Calculated properties

Compound	Symmetry	Case	Theory	Remark	Result
monoclinic Ge₄SSe₇Sn₄	Pm	Te dopant on a Se site (site 5 of 5), substitution level 1/14	rVV10	-	substitution energy 0.4 eV
monoclinic AgKPRb	P2₁/m	neutral interstitial Li, 32-atom cell, chemical potentials of the pure elements	r2SCAN	doubtful	defect formation energy 1.5 eV